Calculated properties

Compound; Symmetry; System; Theory; Remark; Result
indium gallium zinc oxide InGaZnO4; #10; Al_Ga-O_i pair, Ga/Zn row ordering, q = +2; r²SCAN; such values missed their lab check, which had only other elements; "initial-state chemical shift of the zinc 2p binding energy for one atom 3.1 Å from the centre of the defect, referenced to the perfect lattice 1.07 eV; initial-state chemical shift of the zinc 2p binding energy for one atom 3.2 Å from the centre of the defect, referenced to the perfect lattice 1.07 eV; initial-state chemical shift of the indium 3d binding energy for one atom 3.2 Å from the centre of the defect, referenced to the perfect lattice 0.65 eV; initial-state chemical shift of the indium 3d binding energy for one atom 3.4 Å from the centre of the defect, referenced to the perfect lattice 0.73 eV; initial-state chemical shift of the zinc 2p binding energy for one atom 3.8 Å from the centre of the defect, referenced to the perfect lattice 0.72 eV; initial-state chemical shift of the zinc 2p binding energy for one atom 4.0 Å from the centre of the defect, referenced to the perfect lattice 0.71 eV"
B4 ZnO; -; Ag_Zn-Va_O pair, defect charge of +1; r²SCAN; such values missed their lab check, which had only other elements; "initial-state contribution to the Zn 2p XPS binding-energy shift from the pristine crystal, averaged over 2 atoms 2.6 Å from the defect centre 1.63 eV; initial-state chemical shift of the zinc 2p binding energy for one atom 2.7 Å from the centre of the defect, referenced to the perfect lattice 1.52 eV; initial-state chemical shift of the zinc 2p binding energy for one atom 3.1 Å from the centre of the defect, referenced to the perfect lattice 0.31 eV"